crystal & case & functional & remark & result \\
\hline
CCHCHCO* → CHCHC* + CO* on Ir(211) & - & r2SCAN+rVV10//rev-vdW-DF2 & the same calculation in rev-vdW-DF2 missed its lab check & activation energy from the adsorbed reactant 0.17 eV \\
the reaction CHCHO* → C2H2* + O* on Mo(321) & - & optB88-vdW//rev-vdW-DF2 & the same calculation in rev-vdW-DF2 missed its lab check & activation energy from the adsorbed reactant 0.35 eV \\
NH₂N(ads) → NH₂(ads) + N(ads) on the Ru(101̄1) surface & - & RPBE//rev-vdW-DF2 & - & activation energy from the adsorbed reactant 0.59 eV \\
C₂H₅(ads) → C₂H₄(ads) + H(ads) on hexagonal MoSi₂(101̄1) (Si termination) & - & rev-vdW-DF2 & this method missed its lab check; the surface itself rearranges & activation energy from the adsorbed reactant 1.30 eV \\
reaction Ni(cyclo[CCHCHCHCH])* → Ni* + cyclo[CCHCHCHCH]* on Ni/Si-terminated NiSi(111) & - & RPBE//rev-vdW-DF2 & the saddle is mainly another motion than the bond's breaking & activation energy from the adsorbed reactant 0.96 eV \\
direct dissociation of CO* to adsorbed C and adsorbed O over W(110) & - & rev-vdW-DF2 & this method missed its lab check & activation energy from the adsorbed reactant 0.64 eV; apparent activation energy relative to the gas-phase reactant -1.41 eV \\
the reaction SiCl3CH3* → CH3* + SiCl3* on Si-terminated IrSi(011) (axes b < a < c) & - & rev-vdW-DF2 & this method missed its lab check; only an estimate, as no saddle converged & activation energy from the adsorbed reactant 1.17 eV; apparent activation energy relative to the gas-phase reactant 0.69 eV \\
Co(CO)(NO)(ads) → Co(NO)(ads) + CO(ads) on mixed-terminated (Co/Si) CoSi(100) & - & RPBE//rev-vdW-DF2 & - & activation energy from the adsorbed reactant 0.30 eV \\
the reaction Al(MeCp)(CH3)* → Al(CH3)* + (MeCp)* on Al/Sc-terminated Al3Sc(111) & - & rev-vdW-DF2 & this method missed its lab check; the saddle has no imaginary mode on a rigid slab & activation energy from the adsorbed reactant 0.12 eV \\
elementary step Al(CH₃)₃F* + * → Al(CH₃)₂F* + CH₃* on Al-terminated RuAl(100) & - & optB88-vdW//rev-vdW-DF2 & the same calculation in rev-vdW-DF2 missed its lab check; the saddle has no imaginary mode on a rigid slab & activation energy from the adsorbed reactant 0.06 eV \\
reaction Cu(dmap)* → Cu(CH3N(CH3)CH2C(CH3)O)* + H* on Cu(111) & dmap: 1-dimethylamino-2-propoxide & r2SCAN+rVV10//rev-vdW-DF2 & the same calculation in rev-vdW-DF2 missed its lab check; the barrier may be too low, as DFT didn't follow the whole path & activation energy from the adsorbed reactant 1.38 eV \\
reaction (Cp)* → cyclo[CCHCHCHCH]* + H* on Ru/Si-terminated CsCl-type RuSi(110) & - & rev-vdW-DF2 & this method missed its lab check; the barrier may be too low, as DFT didn't follow the whole path & activation energy from the adsorbed reactant 1.13 eV \\
dissociation of adsorbed HN(CH₃)₂ into adsorbed N(CH₃)₂ and H on the Hf/N-terminated HfN(100) surface & - & r2SCAN+rVV10//rev-vdW-DF2 & the same calculation in rev-vdW-DF2 missed its lab check; the program warned about an electronic state & activation energy from the adsorbed reactant 0.96 eV; apparent activation energy relative to the gas-phase reactant -0.40 eV \\
reaction Al(C2H5)2(Cp)* → Al(C2H5)2* + (Cp)* on Al/Rh-terminated RhAl(110) & - & RPBE//rev-vdW-DF2 & - & activation energy from the adsorbed reactant 0.54 eV; apparent activation energy relative to the gas-phase reactant 0.08 eV \\
the reaction CH3NCH2* → CH3NCH* + H* on Si-terminated MnP-type RhSi(011) (axes b < a < c) & - & RPBE//rev-vdW-DF2 & - & activation energy from the adsorbed reactant 0.75 eV; apparent activation energy relative to the gas-phase reactant -0.01 eV \\
CHNH* → HCN* + H* on the Si/Ti-terminated C54-TiSi₂(131) surface (lattice parameters a < b < c) & - & rev-vdW-DF2 & this method missed its lab check & activation energy from the adsorbed reactant 1.05 eV \\
surface reaction SiCl₃N(C(CH₃)(NCH(CH₃)₂))(CH(CH₃)₂)(ads) → iPr-amd(ads) + SiCl₃(ads) on NiSi₂(111) with Si termination & iPr-amd: N,N'-diisopropylacetamidinate & r2SCAN+rVV10//rev-vdW-DF2 & the same calculation in rev-vdW-DF2 missed its lab check; a lower, chelated state may have been missed; the saddle is mainly another motion than the bond's breaking & activation energy from the adsorbed reactant 0.76 eV \\
reaction Ir(acac)(CO)2* → Ir(CH3C(O)CHC(CH2)O)(CO)2* + H* on Al/Ir-terminated IrAl(110) & acac: acetylacetonate & RPBE//rev-vdW-DF2 & - & activation energy from the adsorbed reactant 1.39 eV; apparent activation energy relative to the gas-phase reactant 0.47 eV \\
elementary step SiH₂CH₃* + * → CH₃* + SiH₂* on Si-terminated CoSi₂(111) & - & optB88-vdW//rev-vdW-DF2 & the same calculation in rev-vdW-DF2 missed its lab check & activation energy from the adsorbed reactant 0.76 eV \\
reaction MoH2Cp2* → MoH2(Cp)* + (Cp)* on Mo/N-terminated β-Mo2N(001) & - & rev-vdW-DF2 & this method missed its lab check; it probably has a faster way to split & activation energy from the adsorbed reactant 0.12 eV; apparent activation energy relative to the gas-phase reactant -3.77 eV \\
dissociation of adsorbed CH₃CH(CH)CH₃ into adsorbed CH₃CH(C)CH₃ and H on the Al/Ni-terminated NiAl(110) surface & - & r2SCAN+rVV10//rev-vdW-DF2 & the same calculation in rev-vdW-DF2 missed its lab check & activation energy from the adsorbed reactant 0.30 eV \\
the reaction SiCl* → Cl* + Si* on Si-terminated TiSi(210) (axes b < c < a) & - & RPBE//rev-vdW-DF2 & - & activation energy from the adsorbed reactant 0.16 eV \\
the reaction cyclo[CH2CH2CH2CH2CH2CH2]* → cyclo[CH2CH2CH2CH2CH2CH]* + H* on Al-terminated Al3Ti(110) & - & optB88-vdW//rev-vdW-DF2 & the same calculation in rev-vdW-DF2 missed its lab check & activation energy from the adsorbed reactant 1.69 eV; apparent activation energy relative to the gas-phase reactant 1.19 eV \\
SiHBr₂(a) → SiBr₂(a) + H(a) on the Si-terminated (101̄2) face of NbSi₂ & - & RPBE//rev-vdW-DF2 & - & activation energy from the adsorbed reactant 0.30 eV \\
MoO₂Cl₂(a) → MoOCl₂(a) + O(a) on the Si-terminated (110) face of Mo₃Si & - & optB88-vdW//rev-vdW-DF2 & the same calculation in rev-vdW-DF2 missed its lab check; it probably has a faster way to split & activation energy from the adsorbed reactant 0.70 eV; apparent activation energy relative to the gas-phase reactant -2.26 eV \\
elementary step Rh(CO)₄* → Rh(CO)₃* + CO* on Rh(111) at an O precoverage of 4.0 nm⁻² & supercell area of 1.01 nm² & optB88-vdW//rev-vdW-DF2 & the same calculation in rev-vdW-DF2 missed its lab check on clean surfaces' barriers; a ligand is bound by another atom than usual; the layer rearranges into a higher form than its reference, and a lower one may exist; the search may have missed a lower arrangement of the layer & activation energy from the adsorbed reactant 0.10 eV \\
dissociation of adsorbed cyclo[CH(O)CHCHCHCH] into adsorbed Cp and O on Co(0001) & - & RPBE//rev-vdW-DF2 & - & activation energy from the adsorbed reactant 0.43 eV \\
reaction Cu(acac)2* → Cu(acac)* + acac* on Al-terminated θ-CuAl2(001) precovered with 1.1 acac per nm² & 1.83 nm² cell, acac: acetylacetonate & RPBE//rev-vdW-DF2 & it may split as it lands; the barrier may be far too high, as the path may not begin at the reactant's lowest pose; the surface itself rearranges & activation energy from the adsorbed reactant 0.92 eV \\
the reaction cyclo[CH2CH2CHCHCH]* → CpH* + H* on Si-terminated TaSi2(10-12) & - & optB88-vdW//rev-vdW-DF2 & the same calculation in rev-vdW-DF2 missed its lab check & activation energy from the adsorbed reactant 1.00 eV \\
the reaction BN* → B* + N* on Si-terminated PtSi(011) (axes b < a < c) & - & optB88-vdW//rev-vdW-DF2 & the same calculation in rev-vdW-DF2 missed its lab check; the surface itself rearranges; the barrier may be far too high, as the path may not begin at the reactant's lowest pose & activation energy from the adsorbed reactant 2.61 eV \\
reaction CN* → C* + N* on Si-terminated tetragonal WSi2(112) & - & rev-vdW-DF2 & this method missed its lab check; a much lower path may exist & activation energy from the adsorbed reactant 2.07 eV \\
reaction Co(iPr-dad)2* → Co(iPr-dad)* + iPr-dad* on Al/Co-terminated CoAl(110) & iPr-dad: 1,4-diisopropyl-1,4-diazabutadiene & rev-vdW-DF2 & this method missed its lab check; DFT didn't follow the whole path & activation energy from the adsorbed reactant 0.69 eV; apparent activation energy relative to the gas-phase reactant -1.39 eV \\